Na2Tl2P2S6 (C2/m); hybrid DFT (HSE06); calculated band gap: 2.5 eV
KY(CO3)2 (P312); hybrid DFT (HSE06); calculated band gap: 6.0 eV
KMgBi (P4/nmm), temperature: 300; self-consistent phonons (a learned potential corrected by PBEsol, on DFT's structure as the potential relaxed it when warm); lowest static frequency in the superlattice at 300 K by SCPH in a potential corrected to PBEsol: 19 cm⁻¹; static frequency of the softest mode that doubles the cell at 300 K by SCPH in a potential corrected to PBEsol: 19 cm⁻¹; static frequency of the lowest optical mode at Γ at 300 K by SCPH in a potential corrected to PBEsol: 53 cm⁻¹; anharmonicity σ at 300 K by SCPH in a potential corrected to PBEsol: 0.26; volume at 300 K by SCPH in a potential corrected to PBEsol: 33.79 Å³ per atom; vibrational free energy at 300 K by SCPH in a potential corrected to PBEsol: -53.2 meV per atom
Hg3Ga2Te5I2 (Amm2, #38); r²SCAN+rVV10; calculated least direct gap: 0.61 eV
Sn2(BF4)Cl3 (P31m); r²SCAN+rVV10; density: 3.84 g/cm³; energy above competing phases: 18 meV/atom; cohesive energy: 4.20 eV/atom
TaCrH3 (P4/nmm, #129); DFT (r2SCAN); formation energy: -0.1 eV per atom
LiMg2Zr (P4/mmm, #123); DFT (r2SCAN); density: 2.83 g/cm³; states at Fermi level: 0.521 per eV per atom
NdPt2Ge2 (I4/mmm); r²SCAN+rVV10; highest plasma frequency of any direction: 6.16 eV; difference between the highest and the lowest plasma frequency: 1.43 eV
SrPdGa3 (Cmcm, #63); r²SCAN, from the optical spectrum; plasma energy of the free electrons: 4.11 eV
MoCoB4 (P-6m2, #187); a learned potential, quasi-harmonic to first order, on a structure that the potential relaxed and DFT didn't; mean linear thermal expansion at 300 K by a learned potential: 5.1 10⁻⁶/K; mean linear thermal expansion from 300 to 1000 K by a learned potential: 7.0 10⁻⁶/K; mean Grüneisen parameter at 300 K by a learned potential: 1.27; thermal pressure coefficient at 300 K by a learned potential: 3.99 MPa/K; thermal expansion along a at 300 K by a learned potential: 5.4 10⁻⁶/K; thermal expansion along b at 300 K by a learned potential: 5.4 10⁻⁶/K
orthorhombic ZnSnN2 (Pna21); DFT (r2SCAN); density: 6.54 g/cm³; energy above competing phases: -71 meV/atom; cohesive energy: 3.67 eV/atom
K2AgPdCl5 (P4/mmm, #123); hybrid DFT (HSE06); calculated band gap: 1.8 eV